DFT results

orthorhombic Ti5NbC2As2 (Amm2) by r2SCAN meta-GGA -> density of states within about 0.4 eV of the Fermi level 0.443 states/eV per atom, energy of mixing from Nb3CAs and Ti3CAs in the Cmcm structure -8.596 meV/atom
trigonal In4N3As(11-20) slab (P3m1), 3.7 Å thick by HISS -> theoretical smallest direct gap 2.695 eV
CaF2-type UN2(1 1 1) slab, 15.1 Å thick by rSCAN -> ionization energy 5.7 eV
tetragonal NpOSe (P4/nmm), antimony on the selenium site, site fraction 1/8 by DFT (PBEsol) -> substitution energy 2.2 eV
tetragonal Hf4CN3 (P4/mmm) by r2SCAN meta-GGA -> density of states within about 0.4 eV of the Fermi level 0.258 states/eV per atom
monoclinic Bi3InS6(0 1 0) slab (P21/m), 8.0 Å thick by HSE06 hybrid DFT -> theoretical smallest direct gap 2.150 eV
BaSn2Te3 (P-1), (010) surface, 14.0 Å film by DFT (PBEsol) -> mean distance to the nearest neighbour 3.000 Å, distance between the film's outermost nuclei 12.44 Å, shortest distance between two atoms 2.744 Å
orthorhombic PbO2 (Pnma), aluminum on the lead site, site fraction 1/8 by DFT-LDA (remark: doubtful: it includes the strain energy of another functional's geometry) -> substitution energy -2.4 eV
YSc2Al3N6 (P2/m) by DFT (PBEsol) -> electron effective mass 0.26 electron masses
Cd3Zn2Se2Te3 (Cm), Au substituting for Cd (next to 4 Se), 1 in 9 by r2SCAN+D4 (remark: doubtful: it includes the strain energy of another functional's geometry) -> substitution energy 2.3 eV
trigonal Nb10Ga6C (P-31m), silicon on the gallium site, site fraction 1/12 by DFT (PBEsol) -> density of states within about 0.4 eV of the Fermi level 0.522 states/eV per atom
tetragonal V2Pt9Au (P4/mmm), neutral vacancy on the platinum sublattice (site 1 of 4), supercell of 24 atoms by r2SCAN meta-GGA (remark: doubtful) -> net spin moment of the cell 3.555 μB
TaNb2SiC4 (P3m1), neutral C interstitial, 32-atom cell by mTASK -> density of states within about 0.4 eV of the Fermi level 0.302 states/eV per atom
CdZn3S2Te2 (Pm), neutral Te-on-Cd antisite, 32-atom cell, from the pure elements by HSE06 hybrid DFT -> formation energy 2.7 eV
monoclinic KZrSe2F (P21/m) by SevenNet-l3i5+D3(BJ) (machine-learned potential) -> lowest optical phonon at the zone centre (negative if imaginary) 30.50 cm⁻¹
orthorhombic InGaAsSb (Pmn21), aluminum on the gallium site, site fraction 1/8 by vdW-DF2 -> theoretical gap between filled and empty levels 0.000 eV
orthorhombic MgScGa (Pnma) by DFT-LDA -> density of states within about 0.4 eV of the Fermi level 0.623 states/eV per atom
monoclinic Zn3Se2Te (Cc) by r2SCAN+D4 -> electron effective mass 0.12 electron masses
TiAl2 (C2/m), Pb substituting for Ti, 1 in 18 by r2SCAN meta-GGA -> substitution energy 3.9 eV
orthorhombic NbW2MoS8 (Imm2), gallium on the tungsten site, site fraction 1/4 by rev-vdW-DF2 -> density of states within about 0.4 eV of the Fermi level 0.519 states/eV per atom
monoclinic Zr6FeZn (C2/m), neutral vacancy on the zinc sublattice, supercell of 32 atoms by r2SCAN meta-GGA -> density of states within about 0.4 eV of the Fermi level 1.030 states/eV per atom, spin polarisation near the Fermi level -3.90 %, net spin moment of the cell 3.297 μB, largest spin moment on one atom 1.935 μB
tetragonal La4AgAl(1 1 0) slab (P4/mmm), 8.2 Å thick by vdW-DF-cx -> work function 2.5 eV
NbSn2S6, neutral antisite sulfur on the tin sublattice in a sheet, pure-element reservoirs, 27-atom supercell by optB88-vdW (remark: doubtful: it includes the strain energy of another functional's geometry) -> formation energy 1.7 eV
tetragonal BaSrW2O8 (I-4) by DFT (PBEsol) -> longitudinal speed of sound in a polycrystal 4.022 km/s, transverse speed of sound in a polycrystal 2.097 km/s, elastic Debye temperature 280.3 K